Simulation summary

At the DFT (r2SCAN) level, barium monoferrite (BaFe2S4) ((001) biaxial strain, ε = +1.6%) shows a largest spin moment on one atom of 3.257 μB, an energy relative to the unstrained cell of 2.460 meV/atom and a mean in-plane stress, positive in tension of 1.139 GPa. At the PBEsol+U level, BiMn2SbO6 [R3] (spins alternating (0001) planes) shows a largest spin moment on one atom of 4.532 μB and an energy relative to the ferromagnetic start of 200.8 meV per Mn atom. At the PBE+U level, CsGdMo2O8 [Pccm] shows a largest spin moment on one atom of 6.840 μB. At the PBE+U level, Mn5MoO8 [C2] shows a largest spin moment on one atom of 4.610 μB. According to PBEsol+U, CdCoF4 [Cmmm] (spins antiparallel between neighbouring (001) planes) has a largest spin moment on one atom of 2.802 μB. At the SCAN level, MnCO3 [R-3c] (using the ZnCO3 cell parameters) shows a largest spin moment on one atom of 4.548 μB. Experimentally, unstrained MnCO3 (calcite, R-3c) has an ordered moment of 5 μB (for Mn). According to PBE+U, Cs2GdAu7 [Cmcm] has a largest spin moment on one atom of 6.910 μB. According to PBE+U, Ba3MgV2O9 [P-3m1] has a largest spin moment on one atom of 0.000 μB.